Ta-Ru-Al compound Ta3Ru4Al [P4/mmm], (110)-oriented surface, 4.3 Å thick film by DFT-HSE06 => work function φ 4.56 eV